First-principles data

Within ωB97M-V//r2SCAN+rVV10, H2O on fluorinated α-Al2O3(1-102), terminal F density 8.2 nm⁻², bridging F density 8.2 nm⁻² (adsorbed without dissociation, 0.82/nm²) (remark: not checked against measurements; the surface is metastable, as it has a lower form; a bond of the surface opens) is found to have an E_ad (negative values indicate attraction to the surface) of -1.90 eV.